{"compound": "TaWGe", "space_group": "#189", "system": "(10-10)-oriented surface, 6.1-Å-thick slab", "method": "r²SCAN", "WF [eV]": 4.68}
{"compound": "CuTiGe", "space_group": "#186", "system": "(11-20)-oriented surface, 4.1-Å-thick slab", "method": "HSE", "WF [eV]": 4.24}
{"compound": "Sc4HfAl2", "space_group": "#166", "system": "(10-11)-oriented surface, 8.2-Å-thick slab", "method": "r²SCAN+SOC", "WF [eV]": 2.88}
{"compound": "HfSnSe2Te2", "space_group": "#12", "system": "(1 0 0)-oriented surface, 12.4-Å-thick slab", "method": "r²SCAN", "WF [eV]": 5.58}
{"compound": "Ni7Cu3", "space_group": "C2/m", "system": "(110) surface, 10.1 Å film", "method": "LDA", "WF [eV]": 4.86}
{"compound": "Ti2NiAu", "space_group": "#99", "system": "(1 1 0)-oriented surface, 11.1-Å-thick slab", "method": "BEEF-vdW", "WF [eV]": 4.55}
{"compound": "Zr5Fe4Rh", "space_group": "#123", "system": "(1 0 1)-oriented surface, 9.3-Å-thick slab", "method": "GGA-PBEsol", "WF [eV]": 3.95}
{"compound": "Ti4CoAg", "space_group": "#123", "system": "(1 0 1)-oriented surface, 11.3-Å-thick slab", "method": "GGA-PBEsol", "WF [eV]": 3.30}
{"compound": "Ti5WGe2Si2", "space_group": "#65", "system": "(0 1 0)-oriented surface, 6.5-Å-thick slab", "method": "optB88-vdW", "WF [eV]": 3.91}
{"compound": "Ca3Mg2Zn2", "system": "(100) thin film, approximately 11 Å thick, indexed in the ordered unit cell, with Cd on the outermost Mg sites", "method": "HSE", "WF [eV]": 3.23}
{"compound": "ScZrTi2P2", "space_group": "#107", "system": "(1 0 0)-oriented surface, 3.7-Å-thick slab", "method": "GGA-PBEsol", "WF [eV]": 3.58}
{"compound": "Ti4NiGaN2", "space_group": "#187", "system": "(11-20)-oriented surface, 5.9-Å-thick slab", "method": "r²SCAN+rVV10", "WF [eV]": 3.31}